Simulation summary

rev-vdW-DF2//r2SCAN+rVV10 gives the reaction N-H* + BF3 → N-BF2* + HF (first ligand exchange) on β-Si₃N₄(0001) (NH₂: 6.0/nm², NH: 6.0/nm²) (1.50 nm² supercell) (remark: r2SCAN+rVV10 missed its lab check on barriers; a lower path may exist) an intrinsic activation energy (adsorbed state to transition state) of 1.60 eV, a TS energy relative to isolated reactants of 0.24 eV and a transition-state energy relative to the adsorbed products of 0.50 eV. r2SCAN+rVV10 gives a shorted capacitor of polar (Pca21) Hf0.5Zr0.5O2 (001) between W(110) electrodes (8 cation planes thick, ordered alloy, bcc W strained to fit the film, abrupt single-domain model, polarization counted from cubic fluorite, with Mo in place of all the outermost cations and 1 O added for each outermost cation at its top interface, polarized toward the top interface) (remark: not checked against measurements) a top-interface CBO shift from the stoichiometric-interface value of 0.18 eV. HSE06 gives a substitutional Sc impurity at the Zr site next to a substitutional F impurity at the O site (Sc_Zr–F_O) in monoclinic ZrO₂ (lowest-energy structure taken separately for each charge) (remark: not checked against measurements) a relaxation volume (charge state +1, electron reservoir at the VBM) of 0.5 Å^3 and a ΔV_rel (q = +1, EF = EC) of -0.1 Å^3. r2SCAN+rVV10 gives La/P-codoped Hf₀.₅Zr₀.₅O₂ in the antipolar Pbca phase, 9.38 cation% La and 9.38 cation% P (cell and ions relaxed to zero stress, single Hf₁₃Zr₁₃La₃P₃O₆₄ SQS cell) a cell volume normalised by the number of cation sites of 34.74 Å^3. PBEsol gives the Si solute atom at the (111) surface of Co (space group Fm3̄m) (vicinal (332) face without reconstruction, 11.3 Å terraces separated by close-packed B ledges (triangular microfacets), one Si solute per 7.3 Å of ledge, replacing an outermost-layer Co atom at the foot of the ledge) a vertical distance above the unrelaxed step edge of -2.00 angstrom, a lateral distance from the unrelaxed step edge (positive towards the lower terrace) of 0.76 angstrom and a minimum Si-Co distance of 2.39 angstrom. dielectric-dependent r2SCAN hybrid on r2SCAN geometries gives Ni on In's site at the P core of the perfect 60° dislocation in InP (space group F4̄3m) (Burgers vector 1/2⟨110⟩, line along ⟨110⟩, glide plane (111), core structure: glide set, with a 5/7 ring and a single period, one defect per 16.7 Å of line) (remark: the same calculation in r2SCAN missed its lab check in Si; includes the potential of a charged line, which depends on the cell) a dislocation binding energy (positive = attractive), EF at 63% of the gap above the VBM, charge +1 at the core and -1 in the bulk of 0.70 eV. optB88-vdW//rev-vdW-DF2 gives HCO on Cp-precovered Ru(0001) (1.3 Cp/nm²) (surface cell area 1.59 nm²) (remark: the same calculation in rev-vdW-DF2 missed its lab check on clean surfaces; an adsorbed state may be short-lived) an energy of formation from CH₄(g), H₂O(g) and H₂(g) of 1.07 eV. HSE06 gives a substitutional Si impurity at the B site next to a substitutional Si impurity at the B site (Si_B–Si_B) in c-BN (charge +1, spin 1/2, about C2v symmetry, nucleus: N with 3 B at 1.57 Å and 1 Si at 1.73 Å, 1.73 Å from the atom with the most spin, mean of 2 alike) a ¹⁴N isotropic hyperfine coupling constant of 12.1 MHz, a ¹⁴N anisotropic hyperfine constant b (A∥ = a + 2b) of 0.38 MHz, a ¹⁴N nuclear quadrupole coupling constant of -0.74 MHz, an EFG asymmetry parameter η of 0.07, an atomic spin population (Voronoi partitioning) of 0.007 electrons and a s-projected spin magnetization within the atom's PAW sphere of 0.004 electrons. BEEF-vdW on rescaled rev-vdW-DF2 geometries gives F migration toward the Sc-terminated (010) face of ScSi from below (b > a > c, F at 1.7 atoms nm⁻², initial state the most stable site ≤ 2.15 Å deep, final state the most stable surface site) (remark: not checked against measurements; run without spin, though it may be magnetic; metastable, as a structure with a displaced host atom lies lower; a lower minimum on the inner side makes the barrier from there higher; the saddle leads to a state with a displaced host atom) an overall energy barrier without zero-point correction of 0.16 eV. a mean-field microkinetic model on RPBE//rev-vdW-DF2 (worse than guessing on published processes) gives thermal atomic layer deposition of molybdenum on Mo(111) from bis(cyclopentadienyl)molybdenum dihydride with HCOOH as the co-reactant (doses: 10 Pa for 2 s then 100 Pa for 10 s, with 5 s purges) (remark: this model missed its lab check; the precursor already loosens a ligand as it lands; the model has no sink for the precursor's carbon, so any that stays limits growth; saturation is unsure, as dense layers rebuild the surface; self-limited growth) a net Mo gain per ALD cycle at a substrate temperature of 400 °C of 1.5 atoms/nm². optB88-vdW on rev-vdW-DF2 geometries gives an ordered monolayer of the alkene C14H28 (Si-H* + R-CH=CH2 → Si-CH2CH2R*, R = dodecyl) on Si(110), with one H on each top Si atom (3.19 molecules per nm², 2 per cell) (remark: not checked against measurements) an energy of reaction per attached molecule starting from the unfunctionalised substrate and the gas (negative if downhill) of -2.65 eV. LAK on r2SCAN geometries gives an O atom (bonded to 1 In and 2 Ga; to 1 In, 1 Ga and 1 Zn without the defect; 3.20 Å from the defect) at interstitial H (charge +1; as a hydroxyl; nearest metals Ga at 2.5 Å, In at 2.6 Å, Zn at 2.7 Å, In at 2.8 Å and Ga at 2.8 Å) in In-Ga-Zn oxide (amorphous, 2:3:1 metal atomic ratio) (remark: such values missed their lab check; a learned potential made the glass) a ¹⁷O C_Q of 3.42 MHz. RPBE//r2SCAN+rVV10 predicts that the etch step (*Ge)SiH(OH)2 → *GeH + Si(OH)2(g) (Si(OH)2 leaving) on H/Ge(111) at a coverage of one H on every top-layer Ge atom (1.25 nm² surface cell) (remark: r2SCAN+rVV10 missed its lab check on desorption) has a reaction energy E_rxn with the separated products as the final state of 1.18 eV and a desorption energy of the gas-phase product of -0.13 eV. ωB97M-V/SMD//B3LYP-D4 gives the first intermediate in the aqueous cleavage of the Si-H bond of SiH2(OH)-H by F⁻ (3 further explicit waters, etchant at 1 mol/L, associative path; at this point: adduct) a WBI(Si–H_leaving) of 0.89, a central Si atomic charge (IAO) of 1.07 e, an IAO charge on the leaving H of -0.23 e and a WBI(Si–F, new bond) of 0.41. r2SCAN gives Ni on Ti's site in anatase TiO2 (space group I41/amd) (net spin 1 μB at charge +1 and 0 μB at charge 0) (remark: the same atoms are lower as another defect; such barriers missed their lab check, and real ones can be far lower) an electron capture barrier Eb (classical, CCD, initial charge state q = +1) of 0.40 eV. r2SCAN+rVV10 predicts that the etch step SF6(g) → 2 F (each on 2 Hf) + SF4 (on 1 O), with the surface's O-Hf formed, and Hf-O parted (SF6 breaking its S-F bond) on m-HfO₂(001), clean surface (1.06 nm² surface cell) (remark: not checked against measurements; the surface is metastable, as it has a lower form) has a barrier height measured from the adsorbed state of 1.09 eV, a transition state energy with respect to the separated reactants of 0.64 eV, an Ea,rev of 4.30 eV and an overall activation barrier (maximum energy increase from any state to a subsequent one) of 1.09 eV. HSE06 predicts that a Cu interstitial (Cuᵢ) in Bi₃SbTe₆ (space group R3̄m) (ordered alloy, elemental reference states for all atomic chemical potentials) (remark: a lower state may be missing; not checked against measurements) has a ΔHf (EF = E_VBM + Eg/2) of 0.22 eV, a favoured charge state with the Fermi energy at the middle of the band gap of 1 e and a ΔEf(q = +1) with the Fermi energy at the VBM of -0.14 eV. HSE06 predicts that interstitial C next to a substitutional P impurity at the C site (Cᵢ–P_C) in 4H-SiC (space group P6₃mc) (at a hexagonal (h) C lattice site, total spin moment 1 μB in the 0 charge state and 0 μB in the -1 charge state) has a transition level ε(-/0) measured from the VBM of 2.31 eV and a transition level ε(-/0) measured down from the CBM of 0.83 eV. G0W0@ωB97X-D3(BJ)//ωB97X-D3(BJ) gives gaseous Cu(nacnac)(N2) (name: (N,N'-dimethyl-2,4-pentanediiminato)(dinitrogen)copper) (remark: not checked against measurements) an electron binding energy of occupied level 31, numbered downward from the highest with degenerate levels taken together of 35.1 eV. rev-vdW-DF2 predicts that the reaction Ta(N(CH₃)₂)4(NH₃)* → Ta(N(CH₃)₂)4(NH₂)* + H* on N-terminated ε-TaN(101̄1) (remark: this method puts whole depositions too far uphill) has a ΔE_rxn (species adsorbed separately) of -1.63 eV. optB86b-vdW on r2SCAN geometries predicts that vacancy-assisted Y migration in RuSi (space group Pm3̄m) (substitutional on the Ru site, paired with V_Ru) (remark: the same calculation in r2SCAN missed its lab check; may not be converged with the cell's size; an upper bound) has an activation energy of diffusion at a fixed vacancy concentration of 2.62 eV. HISS gives a substitutional Sc impurity at the Ga site next to a substitutional Be impurity at the Ga site (Sc_Ga–Be_Ga) in wurtzite GaN (space group P6₃mc) (spin-polarized, total moment 1 μB at charge state 0 and 0 μB at charge state -1) (remark: from an extrapolated curve; such values missed their lab check) a Franck–Condon energy EFC in final charge state 0, from the ground-state geometry of initial charge state -1 of 1.33 eV and a Huang–Rhys factor S for relaxation in charge state 0 from the geometry of charge state -1 of 33. PBE0-D3(BJ)//ωB97X-D3(BJ) gives the dipolar dissociation (DD) channel e⁻ + BCl₂(NiPr₂) → Cl⁻ + [BCl(NiPr₂)]⁺ + e⁻ (gas phase) (remark: not checked against measurements) a thermochemical threshold at 0 K of 7.40 eV. harmonic transition-state theory on r2SCAN+rVV10//rev-vdW-DF2 predicts that SiI₃CH₃* → CH₃* + SiI₃* on the Si-terminated HfSi(210) surface (b < c < a) (remark: the same calculation in rev-vdW-DF2 missed its lab check on barriers; an adsorbate has partly split; it probably has a faster way to split; only an estimate, as no saddle converged) has a decadic logarithm of the forward rate coefficient in s⁻¹ at 200 °C of 4.1, a decadic logarithm of the forward rate coefficient in s⁻¹ at 300 °C of 5.7, a decadic logarithm of the forward rate coefficient in s⁻¹ at 400 °C of 6.9 and a log10 of the reverse reaction rate per site in s⁻¹ at unit coverages and 300 °C of 7.9. HISS gives an O vacancy near the interface of amorphous La2O3 on amorphous SiO2 (6.0 Å into the amorphous SiO2 from interface 1, at a site bonded to 2 Si) (remark: one site in one model; the same calculation in HSE06 missed its lab check) an effective correlation energy U for defect charge q = +1 of -0.73 eV, an effective correlation energy U for defect charge q = 0 of 6.57 eV and an effective correlation energy U for defect charge q = -1 of -1.93 eV. ωB97M-V//ωB97X-D3(BJ) gives the CpRu(CO)2(C2H5) + PH₃ gas-phase protolysis to Ru(C₂H₅)(PH₂)(CO)₂ + CpH an Eckart tunneling correction factor for the highest transition state at 100 °C of 1, an Eckart tunneling correction factor for the highest transition state at 200 °C of 1, an Eckart tunneling correction factor for the highest transition state at 300 °C of 1 and an Eckart tunneling correction factor for the highest transition state at 400 °C of 1. transition-state theory on r2SCAN+rVV10 gives the etch step CH2F2(g) → CH2F (on 1 O and 1 Sn) + F (on 1 Sn) (CH2F2 breaking its C-F bond) on clean rutile SnO₂(110) surface (1.29 nm² surface cell) (remark: not checked against measurements; sensitive to the slab's thickness) a base-10 logarithm of the reaction rate in s⁻¹ per unoccupied site, starting from the gaseous reactant at 1 Torr and 250 °C of -0.7, a base-10 logarithm of the reaction rate in s⁻¹ per unoccupied site, starting from the gaseous reactant at 1 Torr and 600 °C of 0.2, a log10 k (k in s⁻¹, reaction from the adsorbed state, 25 °C) of -6.0, a log10 k (k in s⁻¹, reaction from the adsorbed state, 250 °C) of 1.9 and a log10 k (k in s⁻¹, reaction from the adsorbed state, 600 °C) of 6.1. rev-vdW-DF2//r2SCAN+rVV10 predicts that the reaction La(SCH3)2* + F* → La vacancy + LaF(SCH3)2(g) at a top La atom (originally bonded to 9 F) on LaF₃ (0001) surface (1.33 nm² surface cell) (remark: not checked against measurements) has an etch product desorption energy of 5.87 eV. r2SCAN ΔSCF on r2SCAN+rVV10 geometries gives a C atom (bonded to 2 H and 2 C; one of 2 alike) of intact adsorbed (benzene)(1,3-cyclohexadiene)ruthenium on clean W(110) surface (θ = 0.88 nm⁻²) (remark: not checked against measurements; partly dissociated, with a bond stretched by over 18%) a core-level C 1s binding-energy shift (relative to C bonded to 2 H and 2 C in gaseous Ru(C6H6)(chd), after adding the adsorbate-free surface's work function) of 0.21 eV, an initial-state part of the C 1s shift (relative to C bonded to 2 H and 2 C in gaseous Ru(C6H6)(chd), after adding the adsorbate-free surface's work function) of 2.01 eV and a final-state (screening) part of the C 1s shift (relative to C bonded to 2 H and 2 C in gaseous Ru(C6H6)(chd), after adding the adsorbate-free surface's work function) of -1.80 eV. HISS predicts that Ga vacancy near the pseudomorphic Al₀.₅Ga₀.₅N/GaN(0001) interface (6.2 Å into GaN off interface 1, the Ga polar face (0001) of GaN abutting Al₀.₅Ga₀.₅N, 4 N bonds, Fermi level at the valence-band edge of GaN, Ga referenced to α-Ga) (remark: one site in one model; a broken-symmetry spin state; a hybrid's energy for a metal is a doubtful reference; not checked against measurements) has an E_form(q = +1) of 6.71 eV. rev-vdW-DF2 gives the band of the rock of CH3 bonded to Si (the 3rd highest in wavenumber of 3 such; one mode per cell) at the reacting site before the step O-SiMe3* + GaMe3 → O-GaMe2* + SiMe4 (earlier: SiMe3(NMe2) binds at O-H and loses NMe2 as HNMe2) on (101)-oriented alpha-cristobalite SiO₂ with 4.9 Q3 Si-OH surface sites per nm² (cell area 1.6 nm²) (remark: not checked against measurements; less sure, as it couples to atoms that were held) an IR intensity per cell with the field normal to the surface of 0.0 km/mol. r2SCAN + harmonic transition-state theory gives one fluorine atom introduced into the amorphous Ru₈₀P₂₀ structure (average over simulation cells, without tunneling correction) (remark: not checked against measurements; a most stable site has a host atom moved to another place, and a lower one may have been missed; leaves out a cell with no converged saddle; for H in metallic glasses such barriers are mostly above the measured ones; a learned potential made the glass; may be off by several orders of magnitude) a decadic logarithm of the 25 °C diffusion constant in m²/s of -41.5, a decadic logarithm of the 100 °C diffusion constant in m²/s of -34.6 and a decadic logarithm of the 400 °C diffusion constant in m²/s of -22.3.